Calculated properties

MgAu2SiTe4 in I-42m by r²SCAN+rVV10 → density ρ 6.59 g/cm3, formation energy with respect to competing phases 100 meV per atom, cohesion energy 3.23 eV/atom
Bi2NbO5Cl in P-1 by r²SCAN+D4 → volume per atom 15.4 Å3/atom
(111) FeAl6 surface in Cmcm by the study of adsorption in HSE06+D4 (starting from r²SCAN's structures) → energy change on chlorine adsorption using the HSE06 hybrid functional with Grimme's D4 dispersion -1.92 eV
NaBe6Br13 in R-3 by r²SCAN+rVV10 → volume per atom 26.3 Å3/atom
PdPtCdPb in Cmcm by r2SCAN meta-GGA → net spin moment 0.00 μB/atom
Pb2NiF6 in P-3 by r²SCAN+U+rVV10 → ΔHf -2.47 eV/atom
(001) Hf2SiAs3 surface in P-4m2, slab: large by the study of adsorption in BEEF-vdW (on RPBE's structures) → BEEF-vdW ensemble spread of the H* binding energy 0.07 eV
(0001) Ni8O7 surface in P-3m1, slab: large by r2SCAN meta-GGA → DFT-r2SCAN adsorption energy of atomic sulfur -2.56 eV